Simulation summary

rhombohedral RbK2SbBr6 [R3], neutral K vacancy (VK) (site 1 of 2), calculated in a cell of 40 atoms
functional: DFT (r2SCAN)
calculated largest energy gap near the Fermi level: 3.264 eV
calculated energy separation between the highest filled and lowest empty states: 0.000 eV